AuSeO3 (P-1)
functional: derived from HSE06+D3, and from the Bethe-Salpeter equation (on r²SCAN's bands, from G0W0's gap), with any spin-orbit correction
optical gap (first bright exciton, SOC-corrected): 2.79 eV

PdSeO4 (C2/c)
functional: derived from HSE06+D3, and from the Bethe-Salpeter equation (on r²SCAN's bands, from G0W0's gap), with any spin-orbit correction
optical gap (first bright exciton, SOC-corrected): 3.11 eV

NdNaBr4 (P-1), gap: G0W0
functional: derived from HSE06, and from the Bethe-Salpeter equation (on r²SCAN's bands, from G0W0's gap), with any spin-orbit correction
optical gap (first bright exciton, SOC-corrected): 5.21 eV

SnO5S (C2/c)
functional: derived from HSE06, and from the Bethe-Salpeter equation (on r²SCAN's bands, from G0W0's gap), with any spin-orbit correction
optical gap (first bright exciton, SOC-corrected): 5.29 eV